Computed values

CsVOBrCl3 (P1) was studied in PBEsol (remark: doubtful), where its static k value equals 7.6. Within PBEsol, CdZn3S3Se (R3m) (on the lattice of MgZn3S3Se) (remark: doubtful) is found to have a static k value of 9.3. ordered Mg0.5Hg0.5S (P-4m2) was studied in PBEsol (remark: doubtful), where its static k value equals 12.5. Within PBEsol, CaMg5Se6 (C2/m) (+1% biaxial strain in the (100) plane, other dimensions held) is found to have a static k value of 19.0. MgSnBr6 (R-3) (+1.5% biaxial strain in the (0001) plane) was studied in r2SCAN, where its static k value equals 11.6. CsRbLi2Te2 (P4mm) was studied in r2SCAN, where its static k value equals 8.3. hexagonal InGaO3 (P63/mmc) (-2.25% uniaxial strain along [11-20], other dimensions held) was studied in r2SCAN+D4, where its static k value equals 11.1. Within LDA, CdCN2 (R-3m) (+3.6% shear strain between [11-20] and [1-100]) is found to have a static k value of 11.5. Li2Mg2TlGaO6 (C2) was studied in PBEsol, where its static k value equals 20.9. BeZn2S3 (Imm2) (at 6 GPa) was studied in LDA, where its static k value equals 8.0. Within r2SCAN, ordered ZnS0.75Se0.25 (P-4m2) is found to have a static k value of 8.8. Within r2SCAN, KGaSnS4 (I-4) (+1.5% biaxial strain in the (001) plane) is found to have a static k value of 7.5.